Computed values

Crystal, Case, Functional, Remark, Result
surface site with coordination number 5 on α-AlF3(01-12), "ligand transfer F* + BCl3 → Cl* + BFCl2, which hands Cl to a top Al atom (originally bonded to 5 F), cell area 1.92 nm²", ωB97M-V//r2SCAN+rVV10, not checked against measurements, energy of the most strongly bound state found (relative to the separated reactants) -1.51 eV
amorphous gallium-zinc oxide (1:5 Ga:Zn), "Zn atom (bonded to 4 O; 3.33 Å from the defect) at an O vacancy (charge +2; the missing O was bonded to 4 Zn; nearest metals Zn at 2.3 Å, Zn at 2.4 Å, Zn at 2.6 Å, Zn at 3.3 Å and Zn at 3.4 Å)", DFT-r2SCAN, "not checked against measurements; a learned potential made the glass; without the cell's charged background, about 0.2 eV higher per unit of positive charge; with the core hole its sign may differ", initial-state Zn 1s binding-energy shift (relative to its element's mean in the defect-free film) -0.31 eV; initial-state Zn 1s binding-energy shift (relative to the same atom without the defect) 0.01 eV